Simulation summary

1. CoPd(112̄0) surface [R3̄m], 6.7-Å-thick slab: PBE avg. NN distance r_NN 2.504 Å, film thickness (nucleus to nucleus) 5.432 Å, minimum atomic pair distance r_min 2.352 Å
2. Ag₂CuSn [P2₁/m]: PET-OMAD-S (machine-learned potential) minimum optical phonon frequency ω_min at the Γ point (imaginary modes negative) 67.84 cm⁻¹
3. TiP(112̄0) surface [P6₃/mmc], 3.5-Å-thick slab: PBEsol electron work function 5.0 eV
4. Mg₂Si(110) surface [Fm3̄m], 8.9-Å-thick slab: PBE+D3(BJ) (remark: doubtful: it includes the strain energy of another functional's geometry) surface energy 1.1 J m-2
5. HgSe [P3₂21], substitutional Cd impurity at the Hg site, substituted fraction x = 1/12: PBE unit cell dimension c 9.992 Å, doped-site bond distance d_avg, averaged over the 2 nearest neighbours 2.639 Å, ΔV_atom/V_atom -2.705 %
6. WMo₂(001) surface [Fmmm], 20.2-Å-thick slab: PBE avg. NN distance r_NN 2.711 Å, film thickness (nucleus to nucleus) 17.78 Å, minimum atomic pair distance r_min 2.670 Å
7. HfVTe₄ [P2/m], atomically thin sheet, 1-layer: PBE+D3(BJ) electron work function 4.8 eV
8. Ni₂Cu₃(100) surface [C2/m], 7.2-Å-thick slab: LDA (remark: doubtful) DOS within ~0.2 eV of E_F 1.017 states/eV per atom
9. Hf₂Mn [Fd3̄m], substitutional Co impurity at the Mn site, substituted fraction x = 1/8: LDA (remark: doubtful: it includes the strain energy of another functional's geometry) energy of substitution -0.5 eV
10. ScSi₂TaO₈ [I4̄m2], neutral Sc-on-Ta antisite defect, supercell of 48 atoms: PBE mean outward relaxation of the nearest neighbours around the defect 0.101 Å, maximum host-atom displacement Δr_max 0.140 Å
11. TlBiCl4 [Cmmm], (010) surface, 20.2 Å film: LDA (remark: doubtful: it includes the strain energy of another functional's geometry) surface energy 0.1 J m-2
12. HfZrSe₂Te₂ [Pm], atomically thin sheet, 1-layer: PBE+D3(BJ) cleavage energy E_cl 0.5 J m-2